Calculated properties

crystal & space group & functional & result \\
\hline
B$_4$Zr$_3$ & Immm & r²SCAN & crystal density 6.20 g/cm3; cohesive energy per atom 6.85 eV/atom; N(E$_F$) 0.41 per eV per atom \\
double perovskite CdO$_6$Sr$_2$W & P2$_1$/c & r2SCAN+U & crystal density 6.89 g/cm3; energy above the convex hull of competing phases -15 meV per atom \\